Computed values

According to r2SCAN with semicore states, a Zn atom (bonded to 5 O at 2.04 to 2.16 Å) in amorphous In-Ga-Zn oxide (In:Ga:Zn = 2:1:3) (defect-free, quenched sample 6) (remark: such values missed their lab check; a learned potential made the glass) has a C_Q(⁶⁷Zn) of 18.1 MHz.
At the transition-state theory on rev-vdW-DF2//r2SCAN+rVV10 level, the etch step (*Ge)2(*GeH)Ge• + HCl(g) → (*Ge)2(*GeH)GeCl + H(g) (the dangling bond taking Cl from HCl) on dimerized Ge(100)-(2×1) with one terminal Ge-H bond per dimer atom (simulation box with 1.28 nm² in-plane area) (remark: r2SCAN+rVV10 missed its lab check on barriers; semilocal DFT tends to lower or remove radicals' barriers) shows a log10 reaction rate (s⁻¹ per free site, from gas, 1 Torr, 25 °C) of -9.0, a log10 reaction rate (s⁻¹ per free site, from gas, 1 Torr, 250 °C) of -3.3, a log10 reaction rate (s⁻¹ per free site, from gas, 1 Torr, 600 °C) of 0.0, a log10 of the elementary-step rate constant in s⁻¹ from the adsorbed state at T = 25 °C of -3.7 and a log10 of the elementary-step rate constant in s⁻¹ from the adsorbed state at T = 250 °C of 3.6.
According to HSE06 on r2SCAN+rVV10 geometries, Li/P co-doped rocksalt GaN with 4.17% Li and 4.17% P on the cation sites (cell and ions relaxed to zero stress, single Ga44Li2P2N48 SQS cell) (remark: not checked against measurements) has a VBM position with the wurtzite VBM as zero, anion-aligned of -0.10 eV and a conduction band edge position relative to the wurtzite conduction band edge, aligned at the anions of -0.83 eV.
According to DD-PBE0 on HSE06 geometries, the point defect Sc_Ti in anatase (TiO2) (charge 0, spin 1/2, about C2v symmetry, nucleus: O with 2 Ti at 2.09 Å and 1 Sc at 2.24 Å, with the most spin) (remark: a lower, rearranged state exists) has a ¹⁷O isotropic hyperfine coupling constant of -41.4 MHz, an axial component of the ¹⁷O hyperfine tensor, (A∥ − A_iso)/2 of -124 MHz, an eQV_zz/h at the ¹⁷O nucleus of -13.8 MHz and a spin-up minus spin-down electron count in the atom's Voronoi cell of 0.844 electrons.
According to r2SCAN + T-matrix and Boltzmann transport, the point defect Cr_Ga in zinc-blende GaP [F-43m, cubic] (defect conc. 1E20/cm3, q = -1, 4 unpaired e⁻, excl. free-carrier scattering) (remark: this method missed its lab check on dopants that give free carriers; the defect's scattering is probably a little low; leaves out scattering by the defect's spin or reorientation; rough, as its electronic state depends on the k-points) has a mean phonon-defect scattering rate at 0.5 THz (force-constant perturbation only) of 1.0 ns⁻¹, a mean phonon-defect scattering rate at 1 THz (force-constant perturbation only) of 77 ns⁻¹, a mean phonon-defect scattering rate at 1.5 THz (force-constant perturbation only) of 200 ns⁻¹, a mean phonon-defect scattering rate at 2 THz (force-constant perturbation only) of 140 ns⁻¹ and a mean phonon-defect scattering rate at 3 THz (force-constant perturbation only) of 69 ns⁻¹.
According to r2SCAN+rVV10, the band of the Ge-B stretch of BH2 bonded to Ge and Si (mixed with the twist of BH2 bonded to Ge and Si; one mode per cell) at the reacting site after the step BH3(g) + H* → BH2* + H2(g) (at a surface Ge atom next to Si) on (2×1) phase of H-covered Si(001) (computational cell 2.4 nm² in area) (remark: the product may have lower forms) has a mean bond distance of the stretching bonds of 1.967 Å, an axial component of the bond's Cartesian interatomic force constant of 13.4 eV/Å² and a share of the assigned vibration in the band of 41 %.
According to LC-ωPBE-D3(BJ)/SMD//B3LYP-D4, the aqueous cleavage of the Si-P bond of SiH2(OH)-PH2 (a cluster model of phosphorus-doped silicon) by OH⁻ with N(CH3)4⁺ (extra explicit H2O: 3, etchant: 1 mol/L, preassociated, mechanism: associative) (remark: this method missed its lab check; in ωB97M-V/SMD it lies below a neighboring minimum, so is no barrier from that side) has a free energy of the second transition state (Si–P bond breaking) relative to the isolated reactants at 25 °C of 8.1 kJ mol⁻¹.
At the HSE06 on r2SCAN geometries level, a Ga atom (bonded to 4 O; 3.74 Å from the defect) at an O vacancy holding one H (charge +1; as H on metal; the missing O was bonded to 2 Ga and 1 Zn; nearest metals Ga at 1.6 Å, Zn at 1.9 Å, Ga at 2.1 Å, Zn at 3.4 Å and Zn at 3.7 Å) in Ga-Zn-O in the amorphous phase (Ga:Zn at. ratio 2:1) (remark: such values missed their lab check; a learned potential made the glass) shows a nuclear quadrupole coupling constant C_Q of ⁷¹Ga of 13.2 MHz.